Calculated properties

Within BEEF-vdW, a Sn4InCu2Au(11-20) slab in P-3m1, trigonal (film 10.8 angstroms in thickness) is found to have an E_vac − EF of 4.5 eV.
Within DFT (PBEsol), O-site N (N_O) in LaK2O6I in Fm-3m, cubic (4.17% N substitution) is found to have a total magnetization of the cell of 1 μ_B and a highest spin moment of any atom of 0.557 μ_B.
N substituting for O in NiTeO2 in R-3m (1 in 16) was studied in r2SCAN meta-GGA, where its lattice constant a equals 3.132 Å, its c-axis length equals 18.53 Å, its average distance from the dopant site to its 4 nearest neighbors equals 2.023 Å and its relative change in mean atomic volume equals -0.628 %.
Within MS-PBEl, NbTi7N8 in R-3m, rhombohedral (remark: doubtful: it includes the strain energy of another functional's geometry) is found to have an E_form of -1.6 eV per atom.
a Ti2Nb3TaC6(100) slab in C2/m, monoclinic (film 9.3 angstroms in thickness) was studied in r2SCAN meta-GGA, where its surface energy equals 3.4 J/m^2.
A neutral Ga-on-As antisite in Ga4P2AsSb in Pm (32-atom cell) was studied in mBEEF (remark: doubtful), where its total magnetization of the cell equals 0.164 μ_B and its highest spin moment of any atom equals 0.020 μ_B.
Within HSE06 hybrid DFT, the (100) surface of RuCo2Ni2 in C2/m (3.6 Å film) is found to have a calculated band gap Eg of 0.0 eV.
a Ru2PuSi2(100) slab in I4/mmm, tetragonal (film 4.1 angstroms in thickness) was studied in r2SCAN meta-GGA (remark: doubtful: it includes the strain energy of another functional's geometry), where its surface energy equals 2.2 J/m^2.
Within vdW-DF3-opt1, BeCs4P2 in R-3m, rhombohedral is found to have an E_form of -0.5 eV per atom.
Within mTASK, an Ir2YB2(010) slab in Fddd, orthorhombic (film 9.2 angstroms in thickness) is found to have a density of states within about 0.2 eV of the Fermi energy of 0.320 states/eV per atom.
The (001) surface of Sr2Pt2Al3 in C2/m (19.4 Å film) was studied in r2SCAN meta-GGA, where its calculated band gap Eg equals 0.0 eV.
Within rev-vdW-DF2, a 2D sheet of tungsten difluoride dioxide in Cc, monoclinic (1 ML) is found to have an EA of 6.9 eV.
Te-site Sb (Sb_Te) in TiCu2Rb2Te4 in C222, orthorhombic (site fraction 1/16) was studied in HSE06 hybrid DFT, where its substitution energy E_sub equals 1.8 eV.
Within PET-MAD-S 1.6 (machine-learned potential), a Zn4AuHf(11-20) slab in P6/mmm, hexagonal (film 8.6 angstroms in thickness) is found to have a surface energy of 1.4 J/m^2.
Within DFT (PBEsol), the (100) surface of W2RuPt in I4/mmm (3.9 Å film) is found to have an E_vac − EF of 4.6 eV.
A neutral Zr-site vacancy (V_Zr) (site 2 of 2) in MoZrN2 in R-3, rhombohedral (48-atom supercell) was studied in r²SCAN+D3(BJ), where its density of states within about 0.4 eV of the Fermi energy equals 0.334 states/eV per atom.
A neutral Pt-site vacancy (V_Pt) in Pt2SSe in P-4m2, tetragonal (32-site supercell, all Δμ = 0 relative to the elemental phases) was studied in MACE-MPA-0 (machine-learned potential), where its energy of formation equals 0.8 eV.
In8Al2As8BiSb in Pm, monoclinic was studied in r2SCAN meta-GGA, where its volume per atom equals 29 Å³ per atom.
Zn8IrMg3 in Cm, monoclinic was studied in r2SCAN meta-GGA, where its lattice constant a equals 8.696 Å, its unit cell dimension b equals 5.020 Å and its c-axis length equals 8.709 Å.
a GaPtGe(110) slab in F-43m, cubic (film 6.3 angstroms in thickness) was studied in r²SCAN+SOC, where its surface energy equals 1.1 J/m^2.
Y5Ru4Ga in P4/mmm was studied in r2SCAN meta-GGA, where its density of states within about 0.4 eV of the Fermi energy equals 0.622 states/eV per atom.
Within LAK, a neutral Y-site vacancy (V_Y) in Fe2YGeP in I4mm, tetragonal (25-site supercell, all Δμ = 0 relative to the elemental phases) (remark: doubtful: it includes the strain energy of another functional's geometry) is found to have an energy of formation of 4.1 eV.
BiIn5Au6 in R32, rhombohedral was studied in DFT (PBEsol), where its E_form equals -0.2 eV per atom.
Within r²SCAN+D3(BJ), α-titanium trichloride (remark: doubtful: the run may have ended in a false, metastable or unconverged electronic or spin state) is found to have a density of states within about 0.2 eV of the Fermi energy of 0.710 states/eV per atom and a spin polarization near EF of 100 %.
The (110) surface of Cs2TaBr2I4 in C2/m (6.4 Å film) was studied in SevenNet-l3i5 (machine-learned potential), where its surface energy equals 0.0 J/m^2.
Within r²SCAN+rVV10, a neutral C vacancy in CaCoC2O6 in R-3 (40-atom cell, from the pure elements) is found to have an energy of formation of 6.0 eV.
Within PBEsol+D3(BJ), Si-site Ga (Ga_Si) in Sn3Ge8Si in P3m1, trigonal (site fraction 1/4) (remark: doubtful: it includes the strain energy of another functional's geometry) is found to have a substitution energy E_sub of -0.2 eV.
GaTl3S4 in I422, tetragonal was studied in DFT (PBEsol), where its volume per atom equals 24 Å³ per atom.
PtCaP in P6_3/mmc, hexagonal was studied in DFT (PBEsol), where its bulk modulus B equals 101 GPa.
Within HSE06 hybrid DFT, the (110) surface of BaYAgSe3 in Cmcm (12.1 Å film) is found to have a calculated band gap Eg of 2.4 eV.
Within HISS+SOC, a Cu2YLaO4(11-20) slab in P-3m1, trigonal (film 7.3 angstroms in thickness) is found to have an EA of 1.2 eV.
Cd2ZnTe3 in Pm was studied in HSE12, where its calculated largest Eg near the Fermi energy equals 1.919 eV and its calculated E_LUMO − E_HOMO equals 1.919 eV.